DFT results

PBEsol run on ScPdGa intermetallic (space group P63/mmc) finished: theoretical density = 7.332 g/cm3, mean nearest-neighbour (NN) spacing = 2.666 Å, cell length a = 4.377 Å, unit cell dimension c = 6.037 Å, d_min(Pd–any atom) = 2.527 Å
PET-OMat-S (machine-learned potential) run on AlAu5P (space group P4/mmm) (remark: without LO-TO splitting) finished: highest-frequency Γ mode without LO–TO splitting = 207 cm^-1